First-principles data

## Pb4CdSTe4 (R-3m)
hybrid DFT (HSE06) results
ΔE$_{f}$: -0.46 eV/atom

## orthorhombic lanthanum aluminum silicide La$_{2}$Al$_{3}$Si (Pmm2, orthorhombic)
DFT-PBEsol results
atomic volume: 23.5 A^3/atom

## CaO2 (C2/c)
DFT (r2SCAN) results
ΔE relative to Immm: -20.63 meV/atom

## PbSiGe2 (C2/m), +1% uniaxial strain along [010]
AM05 results
electronic DOS in a window of about ±0.2 eV centered on the Fermi energy: 0.076 states/eV per atom

## rhombohedral hafnium platinum nickel germanide Hf$_{2}$PtNiGe$_{2}$ (R3m, rhombohedral)
hybrid DFT (HSE06) results
calculated smallest direct gap: 1.787 eV

## BaZn2SnGe (Imm2)
PET-MAD-S 1.6 (machine-learned potential) results
remark: doubtful: the cell is unstable against strain in DFT
incompressibility: 48 GPa

## tetragonal intermetallic HfNb$_{2}$Mo (P4/mmm, tetragonal)
DFT (LDA) results
calculated band-gap energy: 0.00 eV

## tetragonal calcium palladium gallium silicide CaPdGa$_{2}$Si (I4mm, tetragonal)
hybrid DFT (HSE06) results
calculated band-gap energy: 0.00 eV

## MgHgTe2 (Pmn21)
DFT (r2SCAN) results
calculated band-gap energy: 0.90 eV

## AlPOS3 (P1)
DFT (r2SCAN) results
ρ: 2.244 g/cm3
mean distance to the closest neighbouring atom: 1.830 Å
length of lattice vector a: 5.263 Å
lattice parameter b: 5.605 Å
unit-cell parameter c: 5.685 Å
average Al-site bond length (first coordination sphere): 1.768 Å

## tetragonal scandium aluminum nitride ScAl$_{5}$N$_{6}$ (P$\bar{4}$m2, tetragonal), -1.6% equibiaxial strain in (110)
DD-RSH-CAM results
calculated smallest direct gap: 4.730 eV

## monoclinic cesium sodium silver fluoride Cs$_{2}$Na$_{3}$AgF$_{6}$ (C2, monoclinic)
hybrid DFT (HSE06) results
calculated band-gap energy: 4.73 eV

## tetragonal cesium indium sulfide CsInS$_{2}$ (I$\bar{4}$m2, tetragonal)
DFT (LDA) results
m$_{e}$*: 0.23 m0

## trigonal Ge$_{5}$Si$_{2}$C (P3m1, trigonal)
SevenNet-0 (machine-learned potential) results
ΔE$_{f}$: 0.23 eV/atom

## tetragonal tin germanide SnGe$_{7}$ (P$\bar{4}$m2, tetragonal)
HSE12 results
atomic volume: 24.2 A^3/atom

## rhombohedral InAl$_{4}$PAs$_{4}$ (R3m, rhombohedral), under uniaxial strain of +1.5% in the [0001] direction
AM05 results
strain energy: 1.962 meV/atom
uniaxial stress (tension positive): 1.807 GPa